Calculated properties

optB88-vdW run on orthorhombic PAsO4 (Pnma), 2D sheet, N = 2 layers finished: E_vac − E_CBM = 4.49 eV
PBE run on Pb3SnS4 (Cmmm) finished: ΔEf = -0.52 eV atom⁻¹
B3LYP run on natisite-type Li2TiSiO5, neutral lithium-on-titanium antisite defect (LiTi), 36 atoms/cell finished: calculated maximum bandgap in the neighbourhood of the Fermi energy = 3.876 eV, calculated E_LUMO − E_HOMO = 0.883 eV, net spin magnetization integrated over the cell = 2.999 Bohr magnetons, max. atomic spin moment ms = 1.229 Bohr magnetons
HSE06 run on (110) cubic Cs3CoF6 surface (Fm-3m), 10.2 Å thin film (remark: not the ground state; doubtful: the run may have ended in a false, metastable or unconverged electronic or spin state) finished: E_vac − E_CBM = 3.49 eV
PBE run on orthorhombic PdPb4 (Ccce) finished: electronic density of states near the Fermi level (within about 0.4 eV) = 0.495 states/eV per atom
PBEsol run on rhombohedral ZrTiC2 (R-3m), tungsten substituting for titanium (WTi), 14.3% W-doped finished: electronic density of states near the Fermi level (within about 0.4 eV) = 0.213 states/eV per atom
PBE run on TaW2 (Fmmm), (001) surface, 20.4 Å film finished: electronic density of states near the Fermi level (within about 0.2 eV) = 0.563 states/eV per atom
PBE run on In4SiGe3O14 (R-3m), Al substituting for Ge, 1 in 6 finished: net spin magnetization integrated over the cell = 1 Bohr magnetons, max. atomic spin moment ms = 0.084 Bohr magnetons
WC run on TiVCo2Si2 (P21/m), (010) surface, 7.3 Å film finished: electronic density of states near the Fermi level (within about 0.2 eV) = 1.179 states/eV per atom
PET-MAD-S 1.6+D3(BJ) (machine-learned potential) run on tetragonal Au2BrCl (I-4m2) finished: G_Hill = 2.51 GPa, E_VRH = 7.23 GPa, largest normal-mode wavenumber at the simulation cell's Brillouin-zone center = 310.1 cm⁻¹, energy of mixing ΔE_mix (reference states: AuCl and AuBr, both in space group I41/amd) = -2.700 meV atom⁻¹, Poisson's ratio (Voigt–Reuss–Hill average) = 0.439
PBE+D3(BJ) run on trigonal NaLiSe2 (P3m1) finished: hole effective mass (harmonic mean over directions) = 1.001 mₑ
SevenNet-0+D3(BJ) (machine-learned potential) run on trigonal MgHgSe2 (P3m1), neutral selenium vacancy defect (VSe) (next to 3 Hg and 1 Mg), 36-atom supercell, elemental reference states finished: E_f = 1.28 eV